DFT results

According to DFT-HSE06, Ca1 Rh1 Si1 [P4/nmm] has an average DOS within approximately ±0.2 eV of the Fermi level of 0.362 states/eV per atom.
According to PET-OMat-S (machine-learned potential), As2 Ga5 N2 P1 [R3m] has a compression modulus of 80 GPa.
At the DFT-r2SCAN level, Ag substituting for In in Ca8PtIn2 [P-1] (1 in 6) shows an average DOS within approximately ±0.4 eV of the Fermi level of 0.713 states/eV per atom.
According to OFR2, substitutional Cd on the Ag site (site 2 of 2) in Ag2 Au1 Ge1 Se4 [I$\bar{4}$] (1 in 8) (remark: doubtful: it includes the strain energy of another functional's geometry) has a substitutional energy of -1.10 eV.
At the DFT-PBEsol level, Ba2 Mg1 O6 Se1(110) [Fm$\bar{3}$m] (11.2 Å film) shows a surface energy of 1.14 J m⁻².
At the vdW-DF-cx level, Ba3 Ca3 Mg2 [C2/m] shows an average DOS within approximately ±0.4 eV of the Fermi level of 1.125 states/eV per atom.
According to WC, double perovskite La$_{2}$NiTiO$_{6}$(010) (5.5 Å film) has an ionisation energy of 4.32 eV.
According to BEEF-vdW, Al3 Fe5 [Im$\bar{3}$m] has an average DOS within approximately ±0.4 eV of the Fermi level of 1.210 states/eV per atom, a spin polarisation in the vicinity of the Fermi level of -45.69 % and a maximum spin magnetic moment on a single atom of 2.503 μ_B.
According to TM, Co1 Ni4 [I4/m] has a net magnetization of 0.87 μB/atom.
At the rev-vdW-DF2 level, the (0001) surface of Au2Ga2Sn [P63/mmc] (19.1 Å film) (remark: doubtful) shows an average DOS within approximately ±0.2 eV of the Fermi level of 0.367 states/eV per atom.
At the DFT-PBEsol level, Cu2 Ni5 Ti1(100) [I4/mmm] (5.4 Å film) shows a work function φ of 4.85 eV.
At the vdW-DF2 level, TaNb3Se8 [R3m] (remark: doubtful: the cells may differ in a second way, such as a distortion that only some of them made, so their differences needn't come from the stated change) shows an average DOS within approximately ±0.4 eV of the Fermi level of 0.699 states/eV per atom.
At the DFT-HSE06 level, Al1 Ga2 In1 P4(11$\bar{2}$0) [P3m1] (3.9 Å film) shows a nearest-neighbor distance averaged over all atoms of 2.317 Å, a film thickness (nucleus to nucleus) of 2.658 Å and a minimum nearest-neighbour distance of 2.286 Å.
At the SG4 level, substitutional Ca on the Mg site in Al3 Mg1 Ru2 [P4/mmm] (1 in 9) (remark: doubtful) shows an average DOS within approximately ±0.4 eV of the Fermi level of 0.299 states/eV per atom.
According to DFT-HSE06, substitutional Mn on the Ti site in Cu3Au-type TiIr$_{3}$ (1 in 8) has an average DOS within approximately ±0.4 eV of the Fermi level of 0.580 states/eV per atom, a spin polarisation in the vicinity of the Fermi level of 11.52 %, a total spin moment per cell of 2.841 μ_B and a maximum spin magnetic moment on a single atom of 4.085 μ_B.
At the DFT-HSE06 level, Hg3 Mg1 Te5 Zn1(11$\bar{2}$0) [R3m] (9.1 Å film) shows an ionisation energy of 5.57 eV.
According to r2SCAN+rVV10, Au substituting for Rh in TiRh3 [P63/mmc] (1 in 18) has an average DOS within approximately ±0.4 eV of the Fermi level of 0.802 states/eV per atom.
At the SOGGA level, substitutional Zr on the In site in Bi1 In1 [P4/nmm] (1 in 16) (remark: doubtful: it includes the strain energy of another functional's geometry) shows a substitutional energy of -0.07 eV.
At the r2SCAN+rVV10 level, the (11-20) surface of Cd2Zn3STe4 [R3m] (4.3 Å film) shows a conduction band minimum below the vacuum level of 3.07 eV.
At the DFT-r2SCAN level, the (010) surface of LaTl5Te4 [C2/m] (9.2 Å film) shows an ionisation energy of 4.59 eV.
According to optPBE-vdW, substitutional Al in alpha-Ti (1 in 36) has an average DOS within approximately ±0.4 eV of the Fermi level of 1.299 states/eV per atom.
At the DFT-r2SCAN level, a neutral N antisite on the Al site in Al1 B1 N2 [P3m1] (36-atom cell) shows an average nearest-neighbor outward relaxation at the defect site of -0.080 Å and a maximum displacement of a host atom from its unrelaxed position of 0.285 Å.
At the PBEsol+DMFT level, N1 Ti1 Zr5 [Cm] shows a long-time d-shell moment in the paramagnet (maximum over sites) of 0.187 μ_B, a max. d-shell μ$_{inst}$ of 1.601 μ_B and an effective mass enhancement of 1.058.
At the DFT-HSE06 level, Co1 Cr1 Fe1 O4 [Imma] (remark: not the ground state) shows an average DOS within approximately ±0.4 eV of the Fermi level of 0.000 states/eV per atom and a maximum spin magnetic moment on a single atom of 4.033 μ_B.
At the HSEsol level, Pb8 Se3 Te5 [Pmm2] shows a computed largest E$_{g}$ near the Fermi energy of 0.769 eV and a computed energy gap between occupied and unoccupied states of 0.769 eV.
According to DFT-PBEsol, Mo5 V2(001) [C2/m] (13.6 Å film) has a work function φ of 3.82 eV.
At the MVS level, Hg3 In1 Mg3 Tl2 Y3 [Imm2] shows an average DOS within approximately ±0.4 eV of the Fermi level of 0.300 states/eV per atom.
Measurements on LiIO3 (P63) find a = 5.48, c = 5.17 Å (E2_3) and a density of 4.502 g/cm³ (305 K). According to DFT-PBEsol, hexagonal LiIO$_{3}$ has a cell parameter a of 5.404 Å, a unit-cell edge length c of 5.062 Å, a mass density of 4.717 g cm⁻³, a nearest-neighbor distance averaged over all atoms of 1.881 Å and a minimum nearest-neighbour distance of 1.834 Å.
According to DFT-HSE06, Pb5ZnS5Te [Cm] has a computed largest E$_{g}$ near the Fermi energy of 1.479 eV and a computed energy gap between occupied and unoccupied states of 1.479 eV.
At the OFR2 level, substitutional vanadium on the Zr site in Al1 O6 Sr2 Zr1 [Fm$\bar{3}$m] (1 in 4) shows an average DOS within approximately ±0.4 eV of the Fermi level of 0.403 states/eV per atom.
At the HSEsol level, TiTa2 [I4/mmm] shows an average DOS within approximately ±0.4 eV of the Fermi level of 1.331 states/eV per atom.
According to DFT-PBEsol, Hf3 Ir1 Sb2 Zr3 [P31m] has an average DOS within approximately ±0.4 eV of the Fermi level of 0.733 states/eV per atom.